1. Mn2GeO4 (Fd-3m), temperature: 300: r2SCAN+U (remark: without scattering by spins) phonon thermal conductivity κ_ph in the direction where it is highest, from the Boltzmann equation with r2SCAN+U at 300 K 11.80 W/m·K, orientation-averaged κ_ph at 300 K with all elements monoisotopic (Boltzmann transport, r2SCAN with a Hubbard U correction) 11.86 W/m·K, BTE-calculated LTC along the a axis at 300 K using r2SCAN+U 11.80 W/m·K, b-axis κ_L at 300 K from the phonon BTE with r2SCAN+U 11.80 W/m·K, lattice thermal conductivity along the c axis at 300 K (BTE, r2SCAN+U) 11.80 W/m·K
2. TeSe4 (Cc): rev-vdW-DF2 formation energy per atom 0.13 eV per atom
3. rhombohedral aluminium carbide (0001): r2SCAN E_surf 1.22 J m⁻²
4. ZnAl2GeN4 (I-42m): r2SCAN lattice thermal conductivity along the most conductive direction at 300 K (BTE, r2SCAN) 82.09 W/m·K